First-principles data

When a surface Ru atom (bonded to 9 Ru, and to 2 O of the adsorbate; 0.1 Å above the adsorbate-free surface's top heavy atom; one of 2 alike) beside reacted O3 (split into 3 × O (on Ru)) on Ru(0001) (clean surface) (coverage 0.99 per nm²) is calculated with r²SCAN on r²SCAN+rVV10 geometries (remark: other products may be lower), the Bader charge of Ru (ground state) is 0.43 e and the Bader charge of Ru (with the core hole, counting its charge) is 0.11 e.